According to PBEsol, Cr2Co2Ni3Pt (Fmmm) (remark: doubtful) has a mixing energy relative to CrCoPt2 and CrCoNi2 in the P4/mmm structure of 16.28 meV atom⁻¹, a Poisson's ratio from the Hill-averaged bulk and shear moduli of 0.250, a polycrystalline longitudinal elastic wave velocity vl of 6.106 km/s, a polycrystalline transverse sound velocity of 3.523 km/s and a ΘD (elastic) of 518.9 K.